First-principles data

r²SCAN predicts that Sc6WSb2 [#189] has a states at Fermi level with spin-orbit coupling of 0.37 per eV per atom.
r²SCAN+U predicts that Ni15Ti4O24 [#164] has a bulk modulus of 194 GPa.
r²SCAN predicts that CoPdAs [P4/nmm] has a shear modulus of 52.9 GPa, a Young's modulus of 144 GPa, a Poisson ratio of 0.36, a density of 9.71 g/cm³, a hydrostatic bulk modulus of 174 GPa and a universal anisotropy index of 0.30.
r²SCAN predicts that Na3Sc2PaS6 [#12] has a states at Fermi level with spin-orbit coupling of 0.43 per eV per atom.